Calculated properties

At the HSE06 (relaxed in HSE06) level, the nitrogen-on-oxygen substitutional defect in InGaZnO4 (amorphous) (at an O site originally bonded to Ga at 1.93 Å, Zn at 1.95 Å, Ga at 1.97 Å, Fermi level at the conduction band minimum, against ½N2 and ½O2) (remark: a learned potential made the glass; not checked against measurements, and a related check on crystals missed; one site in one model) shows a formation energy (charge 0) of 4.41 eV and a formation energy (charge -1) of 4.06 eV.

At the optB88-vdW//rev-vdW-DF2 level, surface-bound CH3C(CH2)C(CH3)CH3 on aluminum-terminated RuAl(100) (remark: the same calculation in rev-vdW-DF2 missed its lab check) shows a formation energy (against CH4(g) and H2(g)) of 3.57 eV.